First-principles data

According to DFT-PBEsol, a C_N center in SrLaRh₂N₂ (space group P-4m2, tetragonal) (1 out of 8) (remark: doubtful) has a substitution energy of 1.59 eV.

According to DFT-PBEsol, NaLi₂LaP₂ (space group P-3m1, trigonal) has an elastic constant C13 of 26.11 GPa, an elastic constant C33 of 83.21 GPa, an elastic constant C44 of 49.06 GPa, a Poisson's ratio (Hill average) of 0.173, a longitudinal speed of sound in a polycrystal of 5.657 km/s and a transverse speed of sound in a polycrystal of 3.558 km/s.